Q: What does PBEsol on HSE06 geometries give for interstitial Fe in α-Al2O3 (R-3c) (charge +1, spin 3/2, about Ci symmetry, nucleus: Al with 6 O at 1.83 to 2.03 Å, 2.82 Å from the atom with the most spin, mean of 2 alike) (remark: the isotropic part lacks core polarization)?
A: The isotropic component of the aluminum-27 hyperfine interaction is 0.83 MHz and the ²⁷Al dipolar hyperfine coupling b (A∥ = a_iso + 2b) is 0.81 MHz.